First-principles data

LaAcNiO4 (space group I4mm) by DFT (r2SCAN) => calculated energy gap 1.3 eV
barium tungsten oxide (BaWO4) (space group I-42m) by hybrid DFT (HSE06) => magnetization M 0.0 μB per atom
ordered Hf0.75Ti0.25 (space group R3m) by DFT (r2SCAN) => shear elastic modulus 53 GPa, Young's modulus (Y) 138 GPa
Ti2MoIr3Ga3 intermetallic (space group P6_3/mmc), NM calculation by DFT (PBE) => cell volume per atom 15 Å3/atom
rubidium copper zirconium sulfide (RbCuZrS3) (space group Cmcm) by DFT (PBE) => cell volume per atom 23 Å3/atom
ordered Cs0.5Rb1.5S (space group P-4m2) by DFT (r2SCAN) => E_form -1.2 eV per atom
CrF3 (space group Imma) by hybrid DFT (HSE06) => calculated energy gap 5.1 eV
potassium telluride (KTe) (space group P6_3/mmc) by DFT (r2SCAN) => calculated minimum direct energy gap 0.98 eV